First-principles data

Task: estimate the r2SCAN-D4//ωB97X-D3(BJ) result for the gas-phase dissociative electron attachment e⁻ + YEt2(OH) → YEt2 + OH⁻ (remark: not checked against measurements).
Answer: 0 K thermochemical limit for the reaction 3.77 eV

Task: estimate the r2SCAN+rVV10//rev-vdW-DF2 result for Cl atom transfer from adsorbed MoCl4 to the Si-terminated Mo5Si3(110) surface, leaving MoCl3* (remark: the same calculation in rev-vdW-DF2 missed its lab check; a bond is so stretched that an adsorbate may be little more than its pieces; the path may not begin at the reactant's pose; it probably has a faster way to split).
Answer: activation energy from the adsorbed reactant 0.02 eV

Task: estimate the PBEsol ΔSCF on HSE06 geometries result for an O atom (bonded to 3 Hf at 2.03 to 2.28 Å; 2.4 Å from the defect's centre; 2.8 Å into the amorphous HfO2 from the interface) at an O vacancy (charge 0; 2.7 Å into the amorphous HfO2 from the interface) in a stack of HfO2-on-silicon system with (001) substrate orientation (remark: atoms' shifts narrowly missed their lab check; one small model of the interface).
Answer: ΔBE (O 1s, same atom, with defect minus without) 0.11 eV, initial-state O 1s binding energy shift relative to the same atom in the defect-free structure 0.23 eV and ΔE_B^final(O 1s), screening term only, vs. the same atom without the defect -0.12 eV

Task: estimate the DFT (r2SCAN) result for an In atom (with a share of the trapped electrons; neighbours O at 2.16, 2.20, 2.24, 2.32 and 2.55 Å; nearest metal In at 2.94 Å; 1.67 Å from the defect) at an O vacancy with one H 2.4 Å away (charge -1; as H on metal; the missing O was bonded to 1 In, 1 Ga and 2 Zn; the metals nearest to the vacant site are In at 1.7 Å, In at 1.9 Å, Ga at 2.5 Å, In at 2.5 Å and In at 3.4 Å) in a-In–Ga–Zn–O with cation ratio In:Ga:Zn = 3:2:1 (remark: not checked against measurements; a learned potential made the glass; it may ionize in a larger cell; metals trap two of the electrons, and in HSE06 such forms are almost never as stable as charge +1; without the cell's charged background, about 0.2 eV higher per unit of positive charge; with the core hole its sign may differ).
Answer: initial-state contribution to the In 1s binding energy shift from the average over In atoms in the defect-free film 0.46 eV and defect-induced initial-state shift in the In 1s binding energy of the same atom 0.35 eV

Q: What does r2SCAN ΔSCF on r2SCAN+rVV10 geometries give for a Cl atom (in Cl4W; bonded to W, and to Ir of the surface; one of 3 alike) of the adsorbed product of the step WCl5 → WCl4* + Cl* on clean Ir(111) (surface concentration Γ = 0.98 nm⁻²) (remark: not checked against measurements; the product may have lower forms)?
A: The ΔBE(Cl 2p3/2) vs. Cl bonded to H in HCl(g) (adsorbate-free surface work function Φ added) is -3.27 eV, the Cl 2p3/2 BE shift, initial-state part (adsorbate-free surface WF added, reference: Cl bonded to H in gas-phase HCl) is 1.09 eV and the electronic relaxation part of the work-function-corrected chlorine 2p3/2 XPS shift vs. Cl attached to H in HCl vapour (Φ of the adsorbate-free surface added) is -4.36 eV.

Task: estimate the optB88-vdW//rev-vdW-DF2 result for HI adsorbed on Ru(0001) with an Cl precoverage of 6.9 nm⁻² (surface cell area 1.02 nm²) (remark: the same calculation in rev-vdW-DF2 missed its lab check on clean surfaces).
Answer: adsorption energy E_ads (negative = bound) -0.31 eV

Q: What does DD-r2SCAN + one-dimensional multiphonon theory with HSE06 coupling give for Zn on Si's site next to interstitial F in diamond cubic Si in Fd-3m (net spin 2 μB at charge +1 and 1 μB at charge 0) (remark: the spin is unsure; the carrier changes its orbital on the way; from an extrapolated curve; such values missed their lab check badly, and real capture can be far faster)?
A: The direct nonradiative multiphonon hole capture cross section at T = 300 K, initial charge state 0 is 1.1e-14 cm².

Task: estimate the ωB97M-V//ωB97X-D3(BJ) result for the reactant-side complex along the gas-phase abstraction path from SnCl2 + SiCl3 to SnCl + SiCl4 (calculated as a doublet) (remark: not checked against measurements).
Answer: H − H(separated reactants) at 298 K -77.6 kJ/mol

Q: What does DFT (r2SCAN) give for an In atom (bonded to 6 O at 2.12 to 2.59 Å) in amorphous indium-zinc oxide (5:1 In:Zn) (non-defective cell, melt-quench realization 5) (remark: such values missed their lab check, which had only other elements; a learned potential made the glass)?
A: The indium-115 quadrupolar coupling C_Q is 150 MHz and the quadrupolar asymmetry parameter η_Q is 0.81.

Task: estimate the HSE06 on r2SCAN geometries result for an O atom (bonded to 4 In; 2.62 Å from the defect) at an O vacancy (charge +2; the missing O was bonded to 2 In and 2 Zn; nearest metals In at 2.4 Å, In at 2.4 Å, Zn at 2.5 Å, Zn at 2.5 Å and Zn at 2.8 Å) in amorphous In-Zn oxide (In:Zn = 1:2) (remark: such values missed their lab check; a learned potential made the glass; includes a lasting rearrangement of the glass).
Answer: C_Q (e²qQ/h) of ¹⁷O 2.37 MHz

Task: estimate the r2SCAN+rVV10//rev-vdW-DF2 result for H2O2* → 2 OH* on Cl-precovered Mo(110) (8.9 Cl/nm²) (surface cell area 1.12 nm²) (remark: the same calculation in rev-vdW-DF2 missed its lab check on clean surfaces' barriers; an adsorbed state may be short-lived; only a state on top of the layer, and a chemisorbed one may have been missed; the barrier may be too high, as the path starts above the reactants' lowest state; the layer rearranges into a higher form than its reference, and a lower one may exist; the saddle is mainly another motion than the bond's breaking).
Answer: activation energy from the adsorbed reactant 0.89 eV

Q: What does DD-PBE0 on HSE06 geometries give for a pair made of a nitrogen monovacancy and a substitutional germanium impurity at the aluminum site (VN–GeAl) in AlN (charge -1, spin 1/2, about Cs symmetry, nucleus: Ge with 3 N at 1.98 to 2.01 Å, part of the defect, 2.86 Å from the atom with the most spin) (remark: this charge is never the stable one; the isotropic part lacks core polarization)?
A: The isotropic component of the germanium-73 hyperfine tensor is 30.2 MHz and the ⁷³Ge anisotropic hf coupling A_aniso (A∥ = A_iso + 2A_aniso) is -2.79 MHz.